First-principles data

compound; space group; case; method; remark; mean atomic volume [A^3/atom]
InHf3N; Cmcm, orthorhombic; -; PBEsol; -; 17.4
Fr2NaInF6; Fm-3m; -; PET-MAD-S 1.6 (machine-learned potential); -; 18.4
YScCTe; P63mc; -; mBEEF; -; 20.4
VRuNi2; P4/mmm; -; PBEsol; -; 11.6
CrTi4; I4/m, tetragonal; ε_biax = +3% in the (001) plane; BLYP; -; 17.2
Sn2HfS6; R-3, rhombohedral; at p = 2 GPa; HSE06+D3(BJ); -; 20.9
Nb2AuB2; Cmmm; -; r2SCAN; -; 12.7
Sn2CdCuSb4; I-4, tetragonal; -; PBEsol; -; 31.5
Au3WMg2; P4/mmm, tetragonal; -; r²SCAN+D3(BJ); -; 16.5
yttrium bromide; C2/m, monoclinic; -; MACE-MPA-0+D3(BJ) (machine-learned potential); -; 34.6
MoHfN; P4/nmm, tetragonal; -; LAK; -; 13.5
Zn3CdO4; P-4m2, tetragonal; -; PET-OMat-S+D3(BJ) (machine-learned potential); -; 13.1
SnGe; P3m1, trigonal; -; r²SCAN-L; -; 29.5
CaCs2H4; I4/mmm, tetragonal; -; PBEsol; -; 22.3
AlReSi; I4mm, tetragonal; -; SCAN; -; 13.3
CaAl2B2O7; R32; at 2 GPa; PBEsol; -; 12.9
Al2Ag4TiSc; P4/mmm, tetragonal; -; SOGGA11; -; 17.9
AlHfSc2N; P4/mmm, tetragonal; -; LDA; -; 16.1
YHfN2; R-3m; -; optB88-vdW; -; 12.9
AlB2N3; P-4m2, tetragonal; at p = 1.5 GPa; HSE06; -; 7.2
Pd2CoAuAs2; P-4m2, tetragonal; -; HISS; doubtful; 16.4
NiSiO3; R-3; -0.75% uniaxial strain along [0001]; r2SCAN; -; 8.7
Ca2IrCuC; P4/mmm; -; SOGGA; -; 19.0
IrKS2; R3m, rhombohedral; +1.5% strain applied along the [0001] axis; PBEsol; -; 19.9